Simulation summary

Calculations on an O atom (bonded to 1 In, 1 Ga and 1 Zn; 3.83 Å from the defect) at an O vacancy (charge +2; the missing O was bonded to 2 In and 1 Zn; nearest metals In at 2.3 Å, In at 2.6 Å, Zn at 2.8 Å, Ga at 2.9 Å and Ga at 3.4 Å) in amorphous 3:2:1 indium-gallium-zinc oxide with HSE06 on r2SCAN geometries (remark: such values missed their lab check; a learned potential made the glass) yield a ¹⁷O QCC (C_Q) of -5.28 MHz.

Calculations on one Ar atom in non-crystalline Si3N4 (at one cell's bottleneck, in a ring of 6 Si and 6 N atoms, centred 1.3 Å from the nearest atom of the undisturbed glass, closest contact Ar to Si 2.24 Å) with transition-state theory on r2SCAN+rVV10 (remark: not checked against measurements; a learned potential made the glass; bonds of the glass change; a lower path may be missing; uncertain by an order of magnitude or more; a real film may be far more permeable) yield a decadic logarithm of the gas permeability coefficient in mol·m⁻¹·s⁻¹·Pa⁻¹ for that cell at infinite dilution and 25 °C of -155.2, a decadic logarithm of the gas permeability coefficient in mol·m⁻¹·s⁻¹·Pa⁻¹ for that cell at infinite dilution and 200 °C of -103.1, a decadic logarithm of the gas permeability coefficient in mol·m⁻¹·s⁻¹·Pa⁻¹ for that cell at infinite dilution and 400 °C of -76.7 and a decadic logarithm of the gas permeability coefficient in mol·m⁻¹·s⁻¹·Pa⁻¹ for that cell at infinite dilution and 900 °C of -50.1.

Calculations on the reaction AsH3 → AsH2* + H* (with the H going to the surface's N or O, opening one of the surface's Si-N bonds) on amorphous Si2N2O with surface coverages of 1.7 nm⁻² for NH2, 3.4 nm⁻² for OH and 3.4 nm⁻² for NH (1.18 nm² cell, gas at 10 Pa) with transition-state theory on rev-vdW-DF2//r2SCAN+rVV10 (remark: this method missed its lab check on sticking probabilities; its edge-sharing tetrahedra may be unusually reactive; one patch of a glass that a learned potential made; the slab has a lower form) yield an Arrhenius activation energy referenced to the adsorbed state at 250 °C of 1.75 eV, a log10 k_fwd (k_fwd in s⁻¹, adsorbed reactant) at 250 °C of -5.4, a log10 of the backward rate constant (s⁻¹) at 250 °C of -2.1 and a log10 of the site-normalised forward rate (s⁻¹) at 250 °C, reverse step neglected of -14.2.

Calculations on the tantalum interstitial in diamond cubic Si (charge +2, spin 3/2, about Td symmetry, nucleus: Si with 4 Si at 2.35 to 2.36 Å, 5.96 Å from the atom with the most spin, mean of 12 alike) with DD-PBE0 on HSE06 geometries (remark: sensitive to the k-mesh) yield a N↑ − N↓ in the atom's Voronoi cell of 0.009 electrons.

With HSE06, we obtain for a cobalt dopant on a gallium site in ZnInGaO4 [R3m, no. 160] (with the pure elements as reservoirs) (remark: a hybrid suits this metal reservoir poorly; not checked against measurements) a midgap formation energy of 1.99 eV, an equilibrium charge state for a mid-gap Fermi level of 0.00 e, an E_f(q = +1, E_F = E_VBM) of 1.42 eV, an E_f(q = 0, E_F = E_VBM) of 1.99 eV and an E_f(q = -1, E_F = E_VBM) of 4.03 eV.

With harmonic transition-state theory on rev-vdW-DF2, we obtain for the surface reaction CH2CCH2(ads) → CH2CCH(ads) + H(ads) on the Mo/N-terminated (001) plane of β-Mo2N (remark: this method missed its lab check on barriers) a log10 k_f(200 °C) in s⁻¹ of 8.6, a log10 k_f(300 °C) in s⁻¹ of 9.4, a log10 k_f(400 °C) in s⁻¹ of 10.0, a log10 of the reverse rate coefficient in s⁻¹ per surface site at 300 °C, for unit coverages of the reacting species of 7.8 and a log10 of the reactive uptake coefficient per gas-surface collision at T = 300 °C of 0.0.

With rev-vdW-DF2, we obtain for the reaction WI2* → WI* + I* on Si-terminated tetragonal WSi2(112) a W-I separation at the saddle point for the dissociating bond of 3.18 angstrom, a magnitude of the imaginary frequency at the transition state in the rigid-slab approximation of 13 cm^-1, a net adsorbate charge at the transition state from Bader analysis of -0.35 e and a ZPE correction to E_a,fwd of -0.01 eV.

Calculations on calcium-doped Hf0.5Zr0.5O2, monoclinic P21/c polymorph, 6.25% cation-site substitution, 3.12% of O sites vacant as compensation (clamped to the polar phase's (111) plane at +2% biaxial strain, in its own lowest orientation, one quasi-random Hf15Zr15Ca2O62 cell) with PBEsol (remark: not checked against measurements) yield a pseudocubic short-axis length of 4.963 angstrom, a second-longest pseudocubic lattice parameter of 5.131 angstrom and a longest pseudocubic lattice constant of 5.326 angstrom.

With PBEsol + Landauer transport, we obtain for Si in place of Ti at the (131) twin boundary in C54-phase TiSi2 (2.74 solute atoms per nm², with a the shortest axis and c the longest) (remark: the same calculation in r2SCAN missed its lab check on pure metals' clean boundaries; may not be converged) a RA_doped − RA_clean of -0.11 fΩ m², a specific resistance of 1.81 fΩ m², a mean reflection coefficient for electrons of 53.0 % and a Landauer conductance divided by cross-sectional area of 0.2930 ×10¹⁵ S/m².

With HSE06-D3(BJ)//r2SCAN+rVV10, we obtain for the reaction O-H* + ZrCl4 → O-ZrCl3* + HCl (first ligand exchange) on hydroxylated α-cristobalite SiO2(101) with 4.9 single silanols per nm² (1.63 nm² cell) (remark: r2SCAN+rVV10 missed its lab check on barriers; a lower path may exist; the saddle may be that of another motion) an energy barrier measured from the adsorbed state of 0.65 eV, a saddle-point energy relative to the separated reactants of -0.58 eV, an activation energy of the reverse reaction starting from an intermediate of 0.32 eV and a ΔE‡_overall, largest rise from any state to a subsequent one, desorption step included of 0.72 eV.

Calculations on the reaction CH3NH2* → CH3NH* + H* on Mo(321) with r2SCAN+rVV10//rev-vdW-DF2 (remark: the same calculation in rev-vdW-DF2 missed its lab check) yield a forward activation barrier from the adsorbed reactant of 0.63 eV and a transition-state energy referenced to the vapour-phase reactant of -0.86 eV.

With r2SCAN+rVV10, we obtain for a free-standing (111) slab of monoclinic (P21/c) HfO2 with 5 cation layers (with 4 × (O replaced by NH) on each face per 49 Å² cell) (remark: not checked against measurements) a surface excess stress parallel to the cell edge of length 7.26 Å (positive values indicate tension) of 3.27 N/m, a surface stress in the in-plane direction orthogonal to the 7.26 Å edge of the surface cell (positive values tensile) of 1.16 N/m and a magnitude of the surface stress f_xy (x along the 7.26 Å cell edge) of 1.24 N/m.

With B2GP-PLYP-D3(BJ)//ωB97X-D3(BJ), we obtain for the ionizing collision of an electron with a free SnH(SiH3) molecule producing Sn(SiH3) + H⁺ + 2e (remark: not checked against measurements) a thermodynamic energy threshold E_thr at 0 K of 16.04 eV.

With r2SCAN + T-matrix, we obtain for the chlorine interstitial in C [Fd-3m, no. 227] (charge -1) (remark: not checked against measurements) a frequency of resonant phonon scattering of 7.7 THz.

Calculations on the aqueous cleavage of the Si-Si bond of SiF2-Si on an edge of a ten-atom cage cut from silicon and capped with H, as on a (100) face (a cluster model of silicon) by OH⁻ (3 further explicit waters, etchant at 1 mol/L, associative path) with B3LYP-D4/C-PCM (remark: this method missed its lab check; rough, as its top isn't a saddle) yield a rise in G at 25 °C evaluated between the same two points as the ωB97M-V barrier of 42.7 kJ mol⁻¹.

With r2SCAN+rVV10, we obtain for the reaction Hf(NMe2)3* → Hf(NMe2)2* + NMe2* (further dissociation; following Hf(NMe2)4 → Hf(NMe2)3* + NMe2*; the grafted Hf is bonded to three O of the surface) on bare TiO2(101) (anatase) (1.16 nm² cell) a zero-point energy difference between transition state and initial state of -0.03 eV and a zero-point vibrational contribution to the energy of reaction of -0.03 eV.

With r2SCAN-D4//ωB97X-D3(BJ), we obtain for the gas-phase dissociative ionization e⁻ + Ru(EtCp)(dmpd) → Ru(EtCp)⁺ + dmpd + 2 e⁻ (dmpd: 2,4-dimethylpentadienyl) (remark: not checked against measurements) a thermodynamic energy threshold E_thr at 0 K of 10.62 eV.

With scalar-relativistic MP2, we obtain for an isolated system of one neutral lithium atom and one neutral mercury atom (lowest electronic state found, relative to the separate atoms) (remark: not checked against measurements) an E_int at R = 2.2 Å of 0.523 eV, an E_int at R = 2.4 Å of 0.206 eV and an E_int at R = 2.6 Å of 0.055 eV.

Calculations on a top In atom (originally bonded to 3 O and 3 F) carrying 1 Cl (the surface has 1 F fewer) on fluorinated bixbyite In2O3(111) with 3.4 F/nm² (1.78 nm² cell) with r2SCAN+rVV10 yield a Bader charge of the In atom of 1.97 e, an outward displacement of the In atom of 0.01 angstrom, a shortest bond length between the In atom and the surface of 2.10 angstrom and a no. of In-surface bonds left of 5.

With r2SCAN+rVV10, we obtain for tetragonal (P42/nmc) ZrO2 with Ce on 12.5% of the cation sites (clamped to the polar phase's (001) plane at +2% biaxial strain, in its own lowest orientation, one quasi-random Zr28Ce4O64 cell) (remark: not checked against measurements; the tetragonal cell is distorted, and is tetragonal only on average) a theoretical electronic band gap (counting any defect levels) of 2.45 eV.

With HSE06 on r2SCAN geometries, we obtain for Ge-doped 3C-SiC (F-43m) with 3.7% of the Si sites substituted (1.8×10²¹ cm⁻³) (periodic array of neutral dopants, at the undoped r2SCAN lattice, no spin-orbit coupling) (remark: not checked against measurements) a free carriers per dopant in the host bands of 0.00, a theoretical bandgap of the undoped material of 2.224 eV and a theoretical eigenvalue gap between occupied and empty bands of the doped system on the k-mesh used of 2.230 eV.

Calculations on the gas-phase dissociative ionization e⁻ + GaMe2(hfac) → GaMe2 + hfac⁺ (rearranged) + 2 e⁻ (hfac: hexafluoroacetylacetonato) with PBE0-D3(BJ)//ωB97X-D3(BJ) (remark: not checked against measurements) yield a thermodynamic energy threshold E_thr at 0 K of 14.85 eV.

Calculations on an O atom (bonded to 2 In, 1 Ga and 1 Zn at 1.85 to 2.38 Å) in amorphous 2:1:1 indium-gallium-zinc oxide (defect-free, quenched sample 1) with LAK on r2SCAN geometries (remark: such values missed their lab check; a learned potential made the glass) yield a ¹⁷O QCC (C_Q) of 3.09 MHz.

Calculations on the etch step HBr(g) → Br (on 3 Y) + H (on 1 O) (HBr splitting its H-Br bond, starting over Y and O) on fluorinated bixbyite Y2O3(111) surface with 3.1 bridging F/nm² (1.94 nm² cell) with r2SCAN+rVV10 (remark: charges from the smooth valence density) yield a sum of the Bader charges of the atoms from the gas phase (products adsorbed) of -0.14 e.